First-principles data

crystal & system & theory & remark & g(EF) for cation layer 13 [per eV per cation] & g(EF) for cation layer 14 [per eV per cation] & g(EF) for cation layer 15 [per eV per cation] & g(EF) for cation layer 16 [per eV per cation] & g(EF) for cation layer 17 [per eV per cation] \\
\hline
metal-ferroelectric-metal stack of (001)-oriented P4mm PbZr₀.₅Ti₀.₅O₃ and Ir(001) electrodes at zero bias & 17 cation planes thick, ending in (Zr,Ti)O2, ordered alloy, fcc Ir strained to fit the film, abrupt single-domain model, planes counted from the interface that the polarization points away from & r²SCAN+rVV10 & not checked against measurements & 0.00045 & 0.0019 & 0.031 & 0.034 & 0.11 \\